According to r2SCAN+rVV10//rev-vdW-DF2, N(CH3)3 adsorbed on θ-CuAl2(101) (Al/Cu-terminated) (remark: the same calculation in rev-vdW-DF2 missed its lab check on binding energies) has a harmonic free energy of adsorption at 10 Pa and 200 °C of 0.02 eV, a harmonic free energy of adsorption at 10 Pa and 300 °C of 0.27 eV and a harmonic free energy of adsorption at 10 Pa and 400 °C of 0.51 eV. At the r2SCAN ΔSCF on r2SCAN+rVV10 geometries level, a Ge atom (bonded to 4 Cl, and to Si of the surface) of intact adsorbed GeCl4 on clean NiSi(010) surface (indexed in Pnma with b as the shortest axis) (surface coverage 0.89 nm⁻²) (remark: its lab check passed, but had no case like this; the thin slab distorts; the surface is metastable, as it has a lower form; partly dissociated, with a bond stretched by over 18%; a 3p hole stands in for the 3d one; at best metastable, as a reacted form is lower) shows a Ge 3d5/2 core-level binding energy relative to EF (calibrated against one experimental peak) of 30.44 eV. At the HSE06-D3(BJ) on r2SCAN+rVV10 geometries level, a lone H atom on free-standing monolayer h-BN with one B vacancy whose 3 bordering atoms are exchanged for O (remark: r2SCAN+rVV10 missed the one such barrier measured; the atom probably desorbs more easily than it passes; partly strain, at r2SCAN+rVV10's lattice constant) shows a sheet-crossing barrier Eb referenced to the landing site of 1.28 eV. At the r2SCAN ΔSCF on HSE06 geometries level, an O atom (bonded to 3 Zr at 2.01 to 2.19 Å; 2.5 Å from the defect's centre; 0.7 Å into the amorphous ZrO2 from the interface) at an O vacancy (charge 0; 1.9 Å into the amorphous ZrO2 from the interface) in a stack of amorphous ZrO2/amorphous Al2O3 heterostructure (remark: atoms' shifts narrowly missed their lab check; one small model of the interface) shows an EB − ⟨EB⟩ for O 1s (average taken inside the amorphous ZrO2 without the defect) of 0.00 eV. At the HSE06 ΔSCF on r2SCAN geometries level, an O atom (neighbours Ga at 1.88 Å (which has 4 O), Zn at 2.07 Å (4 O), In at 2.10 Å (4 O), Zn at 2.49 Å (5 O); 2.48 Å from the defect) at an O vacancy (charge +2; the missing O was bonded to 1 In, 1 Ga and 2 Zn; nearest metals In at 2.2 Å, Zn at 2.3 Å, Ga at 2.5 Å, Zn at 2.6 Å and In at 3.6 Å) in amorphous mixed oxide of indium, gallium and zinc in the atomic proportions 3:2:1 (remark: not checked against measurements; a learned potential made the glass; includes a lasting rearrangement of the glass; without the cell's charged background, about 0.2 eV higher per unit of positive charge) shows an O 1s chemical shift in binding energy, referenced to the average of all O sites in the defect-free film of 1.14 eV. At the LC-ωPBE-D3(BJ)/SMD//B3LYP-D4 level, the rupture of the Si–Si bond in Si(SiH3)2F-SiH3 (a cluster representing silicon) by hydrolysis in aqueous medium with H3PO4 as promoter (3 additional explicit water molecules, 1 M etchant, associative mechanism) (remark: this method missed its lab check; the change with temperature is unreliable) shows a log10 of the Eyring rate constant per bond (s⁻¹) at 80 °C and 1 M etchant of -7.1 and a log10 of the Eyring rate constant per bond (s⁻¹) at 160 °C and 1 M etchant of -5.2. At the r2SCAN with a full core hole level, an O atom (neighbours Zn at 1.93 Å (which has 4 O), In at 2.07 Å (6 O), In at 2.10 Å (5 O)) in amorphous In-Zn oxide (In:Zn = 5:1) (defect-free, quenched sample 6, 1 eV broadening, energy scale calibrated to ZnO's measured peak) (remark: such values missed their lab check; a learned potential made the glass) shows an O K-edge onset energy (σ = 0.25 Mb) of 531.14 eV, a spectral centroid Ec of the oxygen K-edge absorption in the range 528 to 548 eV of 538.47 eV, an energy position of peak 1 of 4 in the O K-edge X-ray absorption near-edge structure of 533.2 eV, an energy of the 2nd of 4 peaks in the O K-edge XANES of 539.6 eV, an energy of the 3rd of 4 absorption maxima at the oxygen K edge of 541.5 eV and an energy position of peak 4 of 4 in the O K-edge X-ray absorption near-edge structure of 545.1 eV. According to PBEsol on HSE06 geometries, a pair made of aluminum replacing silicon and vanadium replacing silicon in 4H-SiC (space group P6_3mc) (4H polytype, charge -1, spin 1/2, on the hexagonal site of Si and the quasi-cubic site of Si, about Cs symmetry, nucleus: Si with 4 C at 1.84 to 1.90 Å, 3.11 Å from the atom with the most spin, mean of 2 alike) has a N↑ − N↓ in the atom's Voronoi cell of 0.009 electrons. At the r2SCAN+rVV10 level, an N atom (in a molecule with no bond to the surface; bonded to 2 H and N; accepting an H bond from O; one of 2 alike) of intact adsorbed N2H4 on Si(100)-(2×1), with one OH and one H on each dimer, and every OH on the same side of the row (coverage 0.85 per nm²) (remark: the surface is metastable, as it has a lower form) shows a N–H bond length of 1.02 Å, a d_N-N of 1.43 Å, a H···A distance as acceptor A in O–H···A of 1.76 Å and a height above the topmost non-hydrogen atom of the adsorbate-free surface of 0.8 Å. At the DFT-HSE06 level, Sn_Ti in anatase TiO2 (space group I4_1/amd) (spin-polarized, total moment 1 μB at charge state +1 and 0 μB at charge state 0) (remark: from an extrapolated curve; such values missed their lab check) shows a Franck–Condon shift dFC in charge state +1, from the geometry of charge state 0 of 1.05 eV and a HR factor, q = +1, starting at the q = 0 geometry of 24. According to r2SCAN+rVV10//rev-vdW-DF2, hydrogen loss from adsorbed H2O (H2O* → OH* + H*) on the Ru(0001) slab carrying 1.9 preadsorbed C5H4Me groups per nm² (surface cell area 1.59 nm²) (remark: the same calculation in rev-vdW-DF2 missed its lab check on clean surfaces' barriers; any barrier to entering the layer is left out) has an apparent activation energy relative to the gas-phase reactant of 0.03 eV. According to HSE06 ΔSCF on r2SCAN+rVV10 geometries, a C atom (bonded to 3 H and C; one of 8 alike) of intact adsorbed Zr(OiPr)4 on (101) face of alpha-cristobalite SiO2 carrying 4.9 hydroxyls per square nanometre as single silanols (surface coverage 0.61 nm⁻²) (remark: its lab check passed, but had no case like this; at best metastable, as a reacted form is lower) has a C 1s BE (vs. E_vac of the adsorbate-free surface, one-point calibration to experiment) of 290.02 eV. At the PBEsol ΔSCF on r2SCAN geometries level, La on Zr's site next to a vacancy of O in monoclinic ZrO2 (space group P21/c) (charge +1, on the O site with 3 Zr at 2.05 to 2.16 Å, atom: Zr with 6 O at 2.04 to 2.16 Å, 2.3 Å from the defect) (remark: such values missed their lab check, which had only other elements) shows a Zr 3d BE shift vs. pristine crystal of 0.34 eV. According to r2SCAN+rVV10 on rescaled PBEsol geometries, adsorbed atomic Cu on the (100) surface of TiN (space group Fm-3m) (unreconstructed, with the step along [010], on the vicinal (501) surface with terraces 10.5 Å wide, one Cu per 8.4 Å of step) (remark: this method missed its lab check) has an E_terrace − E_step (total energies at the most stable site of each kind, positive if the step is preferred) of 1.28 eV, a ΔE_step per unit step length (Cu, terrace → step) of -152 meV/Å, a base-10 logarithm of the occupation of the most favourable step site relative to the most favourable terrace site (dilute Boltzmann approximation, 25 °C) of 21.7, a base-10 logarithm of the occupation of the most favourable step site relative to the most favourable terrace site (dilute Boltzmann approximation, 200 °C) of 13.7 and a base-10 logarithm of the occupation of the most favourable step site relative to the most favourable terrace site (dilute Boltzmann approximation, 400 °C) of 9.6. At the r2SCAN+rVV10 level, non-polar orthorhombic (Pbcn) Hf0.5Zr0.5O2 with Ge on 3.12% of the cation sites and Ce on 3.12% of the cation sites (stress-free, one quasi-random Hf15Zr15GeCeO64 cell) shows a CN_eff(Ce) of 5.8, a mean bond length around Ce of 2.220 Å, a CN_eff(O) of 2.9 and a mean bond length around O of 2.083 Å. According to DFT-r2SCAN, an O atom (bonded to 2 Ga and 2 Zn; 2.82 Å from the defect) at an O vacancy (charge 0; the missing O was bonded to 2 Ga and 1 Zn; nearest metals Ga at 1.5 Å, Ga at 1.6 Å, Zn at 2.2 Å, Zn at 3.6 Å and Zn at 3.6 Å) in amorphous In-Ga-Zn oxide (In:Ga:Zn = 1:4:1) (remark: not checked against measurements; a learned potential made the glass; with the core hole its sign may differ) has an initial-state O 1s binding energy relative to the average for oxygen in the defect-free film of 0.38 eV and an initial-state ΔBE(O 1s) vs. the same atom without the defect of 0.31 eV. At the ωB97M-V//ωB97X-D3(BJ) level, the gas-phase reaction In(CH3)3 + CH3CH2OH → In(CH3CH2O)(CH3)2 + CH4 shows an Eckart tunnelling correction κ for the highest-energy TS at 100 °C of 3.4, an Eckart tunnelling correction κ for the highest-energy TS at 200 °C of 2.1, an Eckart tunnelling correction κ for the highest-energy TS at 300 °C of 1.7 and an Eckart tunnelling correction κ for the highest-energy TS at 400 °C of 1.4. According to LAK on r2SCAN+rVV10 geometries, Sb-substituted 2H-WS2 (P63/mmc, 6.25% of the S sublattice, 2.3×10²¹ dopants/cm³) (bulk layered host at its undoped r2SCAN+rVV10 lattice constants, regularly spaced neutral dopants, without spin-orbit effects) (remark: not checked against measurements; its carriers are neither clearly free nor bound) has a doping-induced shift ΔE of the lowest sublevel of the split CB edge for minority-spin electrons of 0.006 eV, a spectral wt. (lowest CB-edge sublevel, minority spin) of 71 %, an energy shift on doping of the second-lowest component of the split conduction band minimum in the minority-spin channel of 0.133 eV and a host CBM character of the second-lowest CBM-derived minority-spin level of 19 %. At the DFT-r2SCAN level, Mg_Al–Si_Al in θ-Al2O3 (global-minimum configuration found for each charge state) (remark: not checked against measurements) shows a minimum principal component of the elastic dipole tensor for q = 0 (positive = expansive) of 0.4 eV, a middle principal value of the elastic dipole tensor Pij at q = 0 (positive = expands the crystal) of 4.6 eV and a P1 in the 0 charge state (elastic dipole principal values ordered P1 ≥ P2 ≥ P3, positive for dilatation of the crystal) of 5.5 eV. At the harmonic transition-state theory on rev-vdW-DF2 level, the elementary step Si3H8* → SiH3SiH2SiH2* + H* on the Si termination of tetragonal MoSi2(112) at 6.5 nm⁻² Br precoverage (surface cell area 1.24 nm²) (remark: this method missed its lab check on clean surfaces' barriers; the layer has a lower arrangement that the search missed; the surface itself rearranges; the layer rearranges into a higher form than its reference, and a lower one may exist) shows a log10 of the reactive sticking probability at 300 °C, assuming no blocking by the layer of -10.8. At the transition-state theory on rev-vdW-DF2//r2SCAN+rVV10 level, the reaction O-AlEt2* + H2O → O-AlEt(OH)* + C2H6 (co-reactant's ligand exchange; following O-H* + AlEt3 → O-AlEt2* + C2H6; the grafted Al is bonded to one O and one OH of the surface) on (-111) surface of monoclinic HfO2, hydroxylated with 2.3 terminal and 2.3 bridging OH per nm² (1.31 nm² supercell) (remark: r2SCAN+rVV10 missed its lab check on barriers; a higher saddle may lie on the way; the barrier may be largely the molecule's release from another site) shows a log10 of the gas-surface reaction rate per available site (s⁻¹) at a reactant partial pressure of 1 Torr and 300 °C of 4.5, a log10 of the gas-surface reaction rate per available site (s⁻¹) at a reactant partial pressure of 1 Torr and 400 °C of 4.2, a base-10 logarithm of the forward reaction rate constant (s⁻¹) from the adsorbed complex at 100 °C of 0.3, a base-10 logarithm of the forward reaction rate constant (s⁻¹) from the adsorbed complex at 200 °C of 3.0, a base-10 logarithm of the forward reaction rate constant (s⁻¹) from the adsorbed complex at 300 °C of 4.7 and a base-10 logarithm of the forward reaction rate constant (s⁻¹) from the adsorbed complex at 400 °C of 5.9. At the ωB97M-V/SMD//B3LYP-D4 level, the aqueous oxidation of the Si-H bond of Si(CH3)3-H (a cluster model of hydrogen-rich SiC or SiCO) by H2O2 (3 further explicit waters, etchant at 1 mol/L, one-step oxidation) (remark: this method missed its lab check; probably too high, as this functional overestimates saddles with a long O-O bond) shows an electronic energy of the transition state relative to the separated reactants (Si-O forms, H-O forms, Si-H breaks, O-O breaks and 4 H transfers) of 125.5 kJ/mol. According to DFT-HSE06, La_Zr–V_O in zircon (ZrSiO4) (global-minimum configuration found for each charge state) (remark: not checked against measurements) has a relaxation volume (charge state -2, electron reservoir at the VBM) of 15.0 Å^3 and an Ω_rel for q = -2 with EF at the conduction-band minimum of 6.2 Å^3. According to DFT-HSE06, near-interface Fe_In in an a-HfO2/a-In3GaZn2O8 stack (a-In3GaZn2O8 side, 0.7 Å from interface 2, site with 6 O nearest neighbors) (remark: one site in one model; one charge is only metastable; the glass itself may hold the carrier) has a (0/-1) charge transition level above the a-In3GaZn2O8 VBM of 2.72 eV, a trap level (0/-1) below EC of a-In3GaZn2O8 of -0.46 eV, a (0/-1) charge transition level above the a-HfO2 VBM of 2.71 eV and a trap level (0/-1) below EC of a-HfO2 of 2.85 eV.